Crystal & Symmetry & System & Method & Remark & Result \\
\hline
fergusonite TaGdO$_4$ & C2/c, monoclinic & Pt replacing Ta, 1/4 substitution & DFT-PBEsol & - & total spin moment per cell 29 μ_B; maximum atom-resolved spin moment 6.878 μ_B \\
MnCo3Se4 & P-43m & Cu substituting for Mn, 1 in 4 & AM05 & doubtful & total spin moment per cell 0.054 μ_B; maximum atom-resolved spin moment 0.013 μ_B \\
BaThP2O8 & C2/c & Ge substituting for P, 1 in 8 & optPBE-vdW & - & total spin moment per cell 1 μ_B; maximum atom-resolved spin moment 0.508 μ_B \\
Pb$_4$SSe$_3$ & Imm2, orthorhombic & neutral Pb-on-Se antisite defect (site 2 of 2), cell size N$_{atoms}$ = 32 & DFT (LDA) & doubtful & total spin moment per cell 0.050 μ_B \\
FeGa3 & P42/mnm & Li substituting for Fe, 1 in 8 & DFT-PBEsol & doubtful & total spin moment per cell 0.333 μ_B; maximum atom-resolved spin moment 0.072 μ_B \\
RuCaO$_4$ & I4$_1$/amd, tetragonal & La replacing Ca, 1/6 substitution & optB88-vdW & doubtful & total spin moment per cell 0.008 μ_B; maximum atom-resolved spin moment 0.951 μ_B \\
langasite-type Ca$_3$Ga$_3$Si$_2$TaO$_{14}$ & - & N replacing O (next to 1 Ga and 1 Si), 1/28 substitution & r2SCAN+D3(BJ) & - & total spin moment per cell 1 μ_B; maximum atom-resolved spin moment 0.606 μ_B \\
ε-InSe & - & P replacing Se (site 1 of 2), 1/16 substitution & PBEsol+D3 & doubtful: the moment doesn't fit the electron count, so bands are partly filled on this k-mesh & total spin moment per cell 0.555 μ_B; maximum atom-resolved spin moment 0.109 μ_B \\
VAgSrO$_4$ & P2$_1$/m, monoclinic & neutral vanadium-on-Sr antisite defect, cell size N$_{atoms}$ = 28 & DFT-PBEsol & doubtful: the moment doesn't fit the electron count, so bands are partly filled on this k-mesh & total spin moment per cell 1.5 μ_B; maximum atom-resolved spin moment 1.118 μ_B \\
Ta$_2$NiO$_6$ & P4$_2$/mnm, tetragonal & Sn replacing Ta, 1/8 substitution & DFT-r2SCAN & - & total spin moment per cell 7 μ_B; maximum atom-resolved spin moment 1.685 μ_B \\
ZnS & P3m1 & V substituting for Zn (site 3 of 8), 1 in 24 & DFT-r2SCAN & - & total spin moment per cell 3 μ_B; maximum atom-resolved spin moment 2.397 μ_B \\
FeCr$_3$Mn$_2$O$_8$ & R$\bar{3}$m, rhombohedral & neutral Fe-on-Mn antisite defect, cell size N$_{atoms}$ = 28 & DFT-r2SCAN & doubtful: the moment doesn't fit the electron count, so bands are partly filled on this k-mesh & total spin moment per cell 7.978 μ_B; maximum atom-resolved spin moment 4.081 μ_B \\
Cs2ZrCl6 & Fm-3m & neutral Cs vacancy, 36-atom cell & DFT-HSE06 & - & total spin moment per cell 1 μ_B; maximum atom-resolved spin moment 0.057 μ_B \\
InScS$_2$ & R$\bar{3}$m, rhombohedral & Pb replacing In, 1/7 substitution & DFT-r2SCAN & - & total spin moment per cell 1.001 μ_B; maximum atom-resolved spin moment 0.192 μ_B \\
rocksalt AlN & - & Pd replacing Al, 1/27 substitution & DFT (LDA) & - & total spin moment per cell 0.999 μ_B; maximum atom-resolved spin moment 0.484 μ_B \\
AlFe$_2$Ta & P4/mmm, tetragonal & Si replacing Al, 1/8 substitution & DFT-HSE06 & doubtful & total spin moment per cell 1 μ_B \\